Simulation summary

TiNbAl (space group P63/mmc) / PBEsol / elastic constant C33 317.1 GPa / elastic constant C44 67.04 GPa / Poisson's ratio (Hill average) 0.267 / longitudinal speed of sound in a polycrystal 6.707 km/s / transverse speed of sound in a polycrystal 3.781 km/s / elastic Debye temperature 493.8 K
ordered Hf0.25Zr0.75N (space group P4/mmm, no. 123) / PBEsol / elastic constant C33 596.9 GPa / elastic constant C44 127.0 GPa / Poisson's ratio (Hill average) 0.248 / longitudinal speed of sound in a polycrystal 7.398 km/s / transverse speed of sound in a polycrystal 4.281 km/s / elastic Debye temperature 623.2 K
Al2As4MgSn (space group I-42m, no. 121) / r2SCAN / elastic constant C33 94.94 GPa / elastic constant C44 43.80 GPa / Poisson's ratio (Hill average) 0.279 / longitudinal speed of sound in a polycrystal 5.150 km/s / transverse speed of sound in a polycrystal 2.851 km/s / elastic Debye temperature 323.1 K
Ir2NbTiY (space group I-4m2, no. 119) / PBEsol / elastic constant C33 243.2 GPa / elastic constant C44 42.69 GPa / Poisson's ratio (Hill average) 0.364 / longitudinal speed of sound in a polycrystal 4.750 km/s / transverse speed of sound in a polycrystal 2.193 km/s / elastic Debye temperature 273.7 K
ordered Ta5Ge2.5Si0.5 (space group I422, no. 97) / HSE06 / elastic constant C33 360.6 GPa / elastic constant C44 129.3 GPa / Poisson's ratio (Hill average) 0.255
AuIn2NiPd (space group P3m1, no. 156) / PBEsol / elastic constant C33 231.3 GPa / elastic constant C44 28.68 GPa / Poisson's ratio (Hill average) 0.375 / longitudinal speed of sound in a polycrystal 3.907 km/s / transverse speed of sound in a polycrystal 1.748 km/s / elastic Debye temperature 224.7 K
CsF2 (space group I4/mmm, no. 139) / PBEsol / elastic constant C33 129.3 GPa / elastic constant C44 9.84 GPa / Poisson's ratio (Hill average) 0.241 / longitudinal speed of sound in a polycrystal 3.034 km/s / transverse speed of sound in a polycrystal 1.773 km/s / elastic Debye temperature 214.1 K
Ti2NbRu6Al3 (space group P-3m1) / PBEsol / elastic constant C33 374.2 GPa / elastic constant C44 101.7 GPa / Poisson's ratio (Hill average) 0.308 / longitudinal speed of sound in a polycrystal 6.535 km/s / transverse speed of sound in a polycrystal 3.440 km/s / elastic Debye temperature 476.3 K
ordered In0.25Ga0.75As0.25Sb0.75 (space group R3m, no. 160) / PBEsol / elastic constant C33 104.0 GPa / elastic constant C44 25.02 GPa / Poisson's ratio (Hill average) 0.275 / Vickers hardness (empirical estimate) 4.088 GPa / longitudinal speed of sound in a polycrystal 3.964 km/s / transverse speed of sound in a polycrystal 2.207 km/s
CoRuSi2Sr2 (space group P-4m2, no. 115) / r2SCAN / elastic constant C33 29.28 GPa / elastic constant C44 18.19 GPa / Poisson's ratio (Hill average) 0.179 / longitudinal speed of sound in a polycrystal 4.160 km/s / transverse speed of sound in a polycrystal 2.602 km/s / elastic Debye temperature 294.6 K
InSe3Y4 (space group I4/mmm, no. 139) / HSEsol / elastic constant C33 186.6 GPa / elastic constant C44 29.03 GPa / Poisson's ratio (Hill average) 0.251 / longitudinal speed of sound in a polycrystal 4.787 km/s / transverse speed of sound in a polycrystal 2.760 km/s / elastic Debye temperature 313.5 K
BaRh3Zn2 (space group P6/mmm, no. 191) / HSE06 / elastic constant C33 207.2 GPa / elastic constant C44 53.95 GPa / Poisson's ratio (Hill average) 0.302 / longitudinal speed of sound in a polycrystal 4.536 km/s / transverse speed of sound in a polycrystal 2.414 km/s / elastic Debye temperature 305.5 K
Cu3Sc2 (space group I4/mmm, no. 139) / PBEsol / elastic constant C33 143.7 GPa / elastic constant C44 54.82 GPa / Poisson's ratio (Hill average) 0.334 / longitudinal speed of sound in a polycrystal 5.141 km/s / transverse speed of sound in a polycrystal 2.566 km/s / elastic Debye temperature 344.7 K
F2HfO6P2 (space group P-3m1, no. 164) / rVV10 / elastic constant C33 18.11 GPa / elastic constant C44 26.91 GPa / Poisson's ratio (Hill average) 0.192
Hf5Si4 (space group P63/mcm) / PBEsol / elastic constant C33 279.4 GPa / elastic constant C44 92.62 GPa / Poisson's ratio (Hill average) 0.230
Ti2IrGe2 (space group P4/mnc) / PBEsol / elastic constant C33 219.8 GPa / elastic constant C44 115.0 GPa / Poisson's ratio (Hill average) 0.275 / longitudinal speed of sound in a polycrystal 5.590 km/s / transverse speed of sound in a polycrystal 3.116 km/s / elastic Debye temperature 418.8 K
Co4TaW (space group P63mc, no. 186) / PBEsol / elastic constant C33 518.5 GPa / elastic constant C44 100.8 GPa / Poisson's ratio (Hill average) 0.304 / longitudinal speed of sound in a polycrystal 5.840 km/s / transverse speed of sound in a polycrystal 3.100 km/s / elastic Debye temperature 451.7 K
BaGa4Al3 (space group P4/mmm) / HSE06 / elastic constant C33 129.4 GPa / elastic constant C44 47.48 GPa / Poisson's ratio (Hill average) 0.227
Ag2BeSnTe4 (space group I-42m, no. 121) / PBEsol / elastic constant C33 66.86 GPa / elastic constant C44 22.54 GPa / Poisson's ratio (Hill average) 0.353 / longitudinal speed of sound in a polycrystal 3.406 km/s / transverse speed of sound in a polycrystal 1.621 km/s / elastic Debye temperature 176.0 K
AgNiTi4 (space group P4/mmm, no. 123) / r2SCAN / elastic constant C33 162.4 GPa / elastic constant C44 76.95 GPa / Poisson's ratio (Hill average) 0.317 / longitudinal speed of sound in a polycrystal 5.764 km/s / transverse speed of sound in a polycrystal 2.986 km/s / elastic Debye temperature 396.8 K
Ni2Se3Sn (space group P-3m1, no. 164) / r2SCAN / elastic constant C33 72.66 GPa / elastic constant C44 30.21 GPa / Poisson's ratio (Hill average) 0.308 / longitudinal speed of sound in a polycrystal 3.812 km/s / transverse speed of sound in a polycrystal 2.006 km/s / elastic Debye temperature 249.9 K
MoO6Y3 (space group R-3, no. 148) / HSE06 / elastic constant C33 198.0 GPa / elastic constant C44 61.20 GPa / largest spin moment on one atom 2.010 μB / Poisson's ratio (Hill average) 0.331
Cl5NiRb2 (space group I4mm, no. 107) / PBEsol / elastic constant C33 19.57 GPa / elastic constant C44 8.13 GPa / largest spin moment on one atom 0.648 μB / Poisson's ratio (Hill average) 0.287 / longitudinal speed of sound in a polycrystal 2.750 km/s / transverse speed of sound in a polycrystal 1.502 km/s
N6Sc8Zr (space group R-3, no. 148) / PBEsol / elastic constant C33 232.3 GPa / elastic constant C44 45.66 GPa / Poisson's ratio (Hill average) 0.252
Co6HfSi6Zr2 (space group I4/mmm, no. 139) / PBEsol / elastic constant C33 353.9 GPa / elastic constant C44 122.8 GPa / Poisson's ratio (Hill average) 0.256
Co2SiZn (space group Cmmm, no. 65) / PBEsol (remark: doubtful: it relaxed to a cell whose proportions differ from the given one's by over 8%) / elastic constant C33 222.7 GPa / elastic constant C44 137.9 GPa / Poisson's ratio (Hill average) 0.306 / longitudinal speed of sound in a polycrystal 6.362 km/s / transverse speed of sound in a polycrystal 3.365 km/s / elastic Debye temperature 506.8 K
Sc3PdSn2 (space group P4/mmm) / r2SCAN / elastic constant C33 127.5 GPa / elastic constant C44 31.43 GPa / Poisson's ratio (Hill average) 0.354 / longitudinal speed of sound in a polycrystal 4.400 km/s / transverse speed of sound in a polycrystal 2.089 km/s / elastic Debye temperature 253.2 K
Rb2AgCoCl6 (space group P-3m1) / WC / elastic constant C33 32.97 GPa / elastic constant C44 1.67 GPa / Poisson's ratio (Hill average) 0.306
F6FrNb (space group R-3, no. 148) / PBEsol / elastic constant C33 20.56 GPa / elastic constant C44 2.96 GPa / Poisson's ratio (Hill average) 0.178 / longitudinal speed of sound in a polycrystal 1.727 km/s / transverse speed of sound in a polycrystal 1.080 km/s / elastic Debye temperature 131.0 K
CsSnSbBr6 (space group P312) / r2SCAN / elastic constant C33 9.12 GPa / elastic constant C44 4.75 GPa / Poisson's ratio (Hill average) 0.404 / longitudinal speed of sound in a polycrystal 1.910 km/s / transverse speed of sound in a polycrystal 0.766 km/s / elastic Debye temperature 73.27 K
chalcopyrite As2BeGe / r2SCAN / elastic constant C33 136.9 GPa / elastic constant C44 70.21 GPa / Poisson's ratio (Hill average) 0.200 / longitudinal speed of sound in a polycrystal 5.648 km/s / transverse speed of sound in a polycrystal 3.460 km/s / elastic Debye temperature 420.3 K
InS3Y4 (space group I4/mmm, no. 139) / HSE06 / elastic constant C33 195.0 GPa / elastic constant C44 33.87 GPa / highest zone-centre vibration of the computed cell 287.3 cm⁻¹ / Poisson's ratio (Hill average) 0.241 / longitudinal speed of sound in a polycrystal 5.347 km/s / transverse speed of sound in a polycrystal 3.122 km/s